## Na₂Cd₃Pb [#194]
r2SCAN meta-GGA results
net magnetic moment μ: 0.00 μB per atom

## AlSeCl7 [P3]
HSE06 hybrid DFT results
calculated E_gap: 3.43 eV

## UNiSi [Pnma], no spin
r2SCAN meta-GGA results
density: 11.20 g/cm^3
E_coh per atom: 5.30 eV/atom
total density of states (TDOS) at EF: 1.47 per eV per atom

## Ca₂LaTl [#123]
r2SCAN meta-GGA results
net magnetic moment μ: 0.00 μB per atom

## BaIn2Te4 [Cccm]
the RPA on the volume (on PBEsol's orbitals) results
RPA equilibrium volume: 37.44 Å^3/atom

## Ni₃(TeO₃)₂Br₂ [#166]
r2SCAN+rVV10 results
density: 5.21 g/cm^3
E_coh per atom: 4.02 eV/atom

## Li₄Pt₅O₁₂ [#2]
r2SCAN meta-GGA results
net Bader charge of oxygen: -0.96 e

## MnB₂O₄ [#82], start: r²SCAN
spin-polarised G0W0@r2SCAN results
lowest empty d level relative to the conduction band minimum (G0W0 on top of r²SCAN): 0.00 eV

## TiCrB₃ [#63]
DFT (PBE) results
net magnetic moment μ: 0.00 μB per atom

## CrTcI7 [P42/m]
a test of r2SCAN+rVV10's magnetic order (no splitting calculated) results
mean AM spin splitting at the HSE06 level: 0.000 eV

## Ag₃NiF₆ [#123]
r2SCAN+U results
formation energy from the elements: -1.48 eV/atom

## KGaGe [P-6m2]
r2SCAN meta-GGA results
V/N: 27.9 Å^3/atom

## BaOsN₂ [#122], without spin polarization
r2SCAN meta-GGA results
density: 9.04 g/cm^3
E_coh per atom: 5.16 eV/atom
total density of states (TDOS) at EF: 0.45 per eV per atom

## Li₃Mg₂ZnN₃ [#119]
HSE06 hybrid DFT results
calculated lowest direct bandgap: 3.04 eV

## Li₃RhH₆ [#14]
r2SCAN meta-GGA results
V/N: 7.9 Å^3/atom

## KGd(SeO₄)₂ [#164]
r2SCAN meta-GGA results
formation energy from the elements: -1.65 eV/atom